Computed values

With DFT-PBE, we obtain for Mn₃AlC (space group Pm-3m, No. 221) (-1.6% uniaxial strain along [110]) an average DOS within approximately ±0.2 eV of the Fermi level of 0.758 states/eV per atom, a degree of spin polarisation around EF of -41.89 %, a largest local magnetic moment (spin contribution) of 1.344 Bohr magnetons, a total energy per atom referenced to zero strain of 2.804 meV per atom and a stress along the uniaxial loading direction (positive for tension) of -5.113 GPa. Experiment gives unstrained Mn3AlC (perovskite type, Pm-3m) an ordered moment of 1.25 μB (for Mn).
Calculations on Na₂Zn₃Te₄ (space group P-43m, No. 215) with r²SCAN+D3(BJ) yield a calculated band-gap energy of 1.62 eV.
With DFT-PBEsol, we obtain for MnFe₂Ni (space group C2/m, No. 12) (+1% biaxial strain in the (001) plane) (remark: doubtful) a longest Ni bond length in the first coordination shell of 2.477 Å and a lattice strain perpendicular to the (001) planes of -0.718 %.
With DFT-PBE, we obtain for TaNbP2 (space group P3m1) a crystallographic density Dx of 7.111 g/cm^3, a mean NN distance of 2.419 Å, a length of lattice vector a of 3.429 Å, a unit-cell parameter c of 7.700 Å and a P-site bond length averaged over the 4 nearest neighbours of 2.437 Å.
Calculations on Pb₂GaSbO₆ (space group P4/mmm, No. 123) (+0.75% uniaxial strain along [110]) with SevenNet-l3i5 (machine-learned potential) yield a cell volume per atom of 13.0 Å3/atom.
Calculations on Co₃Bi₂P₂ (space group C2/m, No. 12) with MACE-MPA-0 (machine-learned potential) yield a lowest Γ-point phonon frequency excluding acoustic modes (imaginary reported as negative) of 63.71 cm^-1.
Calculations on IrCo₃ (space group Pm-3m, No. 221) with DFT-PBEsol (remark: doubtful) yield a net spin moment of 1.29 μB per atom.
Calculations on FeCoB (space group Cm) with PET-OMat-S (machine-learned potential) yield a Voigt–Reuss–Hill shear modulus of 123.8 GPa, a Hill-averaged Young's modulus of 317.1 GPa, a Poisson's ratio (Hill) of 0.281, a longitudinal wave velocity of the polycrystalline aggregate of 7.191 km/s, a shear sound speed (polycrystalline) of 3.969 km/s and a θD from elastic constants of 636.6 K.
With DFT-PBE, we obtain for GeSi₅N₈ (space group R-3m, No. 166) a CBM effective mass of 0.34 m_e.
Calculations on In₃GaSe₄ (space group P3m1, No. 156) (-2% biaxial strain in the (0001) plane) with HSE06@PBE yield a calculated band-gap energy of 1.36 eV.
With HSE06@PBE, we obtain for SnSiO₄ (space group C2, No. 5) (+3% biaxial strain in the (100) plane, other dimensions held) a calculated band-gap energy of 4.53 eV.
Calculations on Ta₃NbS₄Se₄ (space group P3m1, No. 156) with PBE+D3(BJ) (remark: doubtful) yield an average DOS within approximately ±0.4 eV of the Fermi level of 0.653 states/eV per atom.